Calculated properties

## Ge2H12B2N2 (P21/c), at 2 GPa
r2SCAN+rVV10 results
lattice parameter a: 4.278 Å
length of lattice vector b: 7.085 Å
unit-cell edge length c: 10.80 Å
mass per unit volume: 2.288 g/cm³
average nearest-neighbour interatomic distance: 1.253 Å
shortest B nearest-neighbour distance: 1.212 Å

## CN2OS2 (P2_12_12_1)
rev-vdW-DF2 results
lattice parameter a: 4.171 Å
length of lattice vector b: 9.312 Å
unit-cell edge length c: 10.65 Å
mass per unit volume: 1.930 g/cm³
average nearest-neighbour interatomic distance: 1.419 Å

## GeF4 (I-43m)
HSE06+D3 results
remark: doubtful: two programs disagree under rev-vdW-DF2
lattice parameter a: 5.476 Å
average nearest-neighbour interatomic distance: 1.690 Å
shortest Ge nearest-neighbour distance: 1.690 Å
maximum first-shell Ge–neighbour separation r_max: 1.690 Å
lab value: a = 5.485 Å (cubic, 213 K)

## Fe5CoPd2Ni2 (P4/mmm), +2% biaxial strain in the (001) plane
PBEsol results
lattice parameter a: 2.649 Å
unit-cell edge length c: 17.02 Å
mass per unit volume: 9.288 g/cm³
average nearest-neighbour interatomic distance: 2.510 Å
shortest Fe nearest-neighbour distance: 2.417 Å
maximum first-shell Fe–neighbour separation r_max: 2.649 Å